First-principles data

Formula	Symmetry	Case	Method	Work function φ [eV]
NbGeTe4	-	sheet	PBEsol	4.45
Bi2Pd5Sr	-	(001)-oriented slab, thickness t ≈ 12 Å (ordered-cell indices), Pb substitution at the outermost Bi sites	HSE06	4.08
Al4Cu3Mn (110) surface	P4/mmm	6.2 Å thick layer	HSE06	4.46
Ti2CoCu	P4mm	(110) surface, 6.4 Å film	r2SCAN	4.32